Computed values

Task: estimate the DFT-PBEsol result for Zr3GeSi2N8 (Pm).
Answer: ρ_calc 4.491 g cm⁻³, mean nearest-neighbour distance 1.852 Å, lattice parameter along the a axis 8.105 Å, cell parameter along the b axis 3.181 Å, cell parameter along the c axis 8.269 Å and angle β between the conventional lattice vectors a and c 116.8 degrees

Q: What does DFT-PBEsol give for ordered In0.4Al0.4Ga0.2As (C2)?
A: The ρ_calc is 4.873 g cm⁻³, the mean nearest-neighbour distance is 2.491 Å, the lattice parameter along the a axis is 13.01 Å, the cell parameter along the b axis is 5.838 Å, the cell parameter along the c axis is 9.201 Å and the angle β between the conventional lattice vectors a and c is 134.8 degrees.

Task: estimate the DFT-PBEsol result for Ga2PN (P-4m2).
Answer: ρ_calc 4.981 g cm⁻³, mean nearest-neighbour distance 2.099 Å, average nearest-neighbor distance around P (CN = 4) 2.283 Å and average nearest-neighbor distance around N (CN = 4) 2.038 Å

Q: What does DFT-PBEsol give for TiSi3O8 (C222)?
A: The ρ_calc is 3.860 g cm⁻³, the mean nearest-neighbour distance is 1.793 Å, the lattice parameter along the a axis is 5.046 Å, the cell parameter along the b axis is 8.776 Å, the cell parameter along the c axis is 5.054 Å and the average nearest-neighbor distance around Ti (CN = 6) is 1.913 Å.

Task: estimate the DFT-PBE result for ordered Zn0.5Cd0.5Te0.5Se0.5 (Pmm2).
Answer: ρ_calc 5.393 g cm⁻³, mean nearest-neighbour distance 2.612 Å, average nearest-neighbor distance around Cd (CN = 4) 2.760 Å and average nearest-neighbor distance around Zn (CN = 4) 2.604 Å

Task: estimate the DFT-r2SCAN result for ordered PbSe0.375S0.125Te0.5 (I4/mmm).
Answer: ρ_calc 7.901 g cm⁻³, mean nearest-neighbour distance 3.153 Å, lattice parameter along the a axis 8.979 Å, cell parameter along the c axis 12.70 Å, average nearest-neighbor distance around Se (CN = 6) 3.190 Å and average nearest-neighbor distance around S (CN = 6) 3.130 Å

Task: estimate the DFT-r2SCAN result for Rb2KAsCl3F3 (Fmm2).
Answer: ρ_calc 2.953 g cm⁻³, mean nearest-neighbour distance 2.477 Å, lattice parameter along the a axis 8.877 Å, cell parameter along the b axis 10.99 Å, cell parameter along the c axis 10.33 Å and avg. NN distance (F) 1.946 Å

Q: What does DFT-PBEsol give for Si6GeCSn4 (C2)?
A: The ρ_calc is 4.494 g cm⁻³, the mean nearest-neighbour distance is 2.325 Å, the lattice parameter along the a axis is 5.649 Å, the cell parameter along the b axis is 16.84 Å, the cell parameter along the c axis is 5.654 Å and the angle β between the conventional lattice vectors a and c is 90.30 degrees.

Task: estimate the DFT (LDA) result for Mn2CoIrSi2 (Pmc21).
Answer: ρ_calc 9.652 g cm⁻³, mean nearest-neighbour distance 2.300 Å, lattice parameter along the a axis 3.665 Å, cell parameter along the b axis 6.927 Å, cell parameter along the c axis 5.654 Å and average nearest-neighbor distance around Co (CN = 4) 2.240 Å

Q: What does DFT-PBEsol give for Fe3Co2Ir2In (Pmmm)?
A: The ρ_calc is 12.43 g cm⁻³, the mean nearest-neighbour distance is 2.522 Å, the lattice parameter along the a axis is 2.977 Å, the cell parameter along the b axis is 4.171 Å, the cell parameter along the c axis is 8.444 Å and the average nearest-neighbor distance around Ir (CN = 8) is 2.574 Å.

Task: estimate the DFT-PBE result for CoPd3Ge2Si2 (Pm).
Answer: ρ_calc 8.026 g cm⁻³, mean nearest-neighbour distance 2.405 Å, lattice parameter along the a axis 5.624 Å, cell parameter along the b axis 3.448 Å, cell parameter along the c axis 6.184 Å and angle β between the conventional lattice vectors a and c 90.26 degrees

Task: estimate the rev-vdW-DF2 result for ZnCuSn6O8 (I4mm).
Answer: ρ_calc 5.826 g cm⁻³, mean nearest-neighbour distance 2.141 Å, lattice parameter along the a axis 5.451 Å, cell parameter along the c axis 18.59 Å, average nearest-neighbor distance around Cu (CN = 4) 1.953 Å and average nearest-neighbor distance around Zn (CN = 4) 2.006 Å

Task: estimate the DFT-r2SCAN result for Sn3PbSe3S (P4/mmm).
Answer: ρ_calc 6.371 g cm⁻³, mean nearest-neighbour distance 3.001 Å, lattice parameter along the a axis 6.013 Å, cell parameter along the c axis 6.001 Å, average nearest-neighbor distance around Se (CN = 6) 3.004 Å and average nearest-neighbor distance around S (CN = 6) 3.004 Å

Task: estimate the DFT-PBEsol result for Al2B2Sb3P (Fmm2).
Answer: ρ_calc 4.645 g cm⁻³, mean nearest-neighbour distance 2.231 Å, lattice parameter along the a axis 7.641 Å, cell parameter along the b axis 7.754 Å, cell parameter along the c axis 11.39 Å and average nearest-neighbor distance around Sb (CN = 4) 2.481 Å

Task: estimate the DFT-PBEsol result for Hf2Ti2VN5 (Imm2).
Answer: ρ_calc 9.455 g cm⁻³, mean nearest-neighbour distance 2.130 Å, lattice parameter along the a axis 3.055 Å, cell parameter along the b axis 4.332 Å, cell parameter along the c axis 15.22 Å and average nearest-neighbor distance around Hf (CN = 6) 2.180 Å

Task: estimate the DFT-PBEsol result for Sn2GeN4 (P21/m).
Answer: ρ_calc 5.728 g cm⁻³, mean nearest-neighbour distance 1.923 Å, lattice parameter along the a axis 8.523 Å, cell parameter along the b axis 3.310 Å, cell parameter along the c axis 8.609 Å and angle β between the conventional lattice vectors a and c 119.1 degrees